Calculated properties

Formula, Space group, Case, Method, Remark, "Activation energy for Mo-vacancy-mediated diffusion at equilibrium under Mo-rich conditions, referenced to the most stable site [eV]", "Equilibrium activation energy for diffusion by the Mo vacancy mechanism, relative to its most stable site (C-rich limit) [eV]"
Mo₂C, "Pbcn, No. 60", "Li impurity, chemical potentials bounded by the elemental phases or spontaneous vacancy formation, competing compounds not considered", DFT (r2SCAN), this method missed its lab check, 5.13, 4.88